PBEsol run on monoclinic ordered Cd0.5Hg0.5S0.25Se0.5Te0.25 (C2, no. 5) finished: shear modulus (Hill average) = 14.88 GPa, Young's modulus (Hill average) = 40.65 GPa, highest zone-centre vibration of the computed cell = 263.6 cm⁻¹, energy of mixing from Cd4SSe2Te and Hg4SSe2Te in the I-42m structure = 3.782 meV/atom, Poisson's ratio (Hill average) = 0.366, longitudinal speed of sound in a polycrystal = 3.225 km/s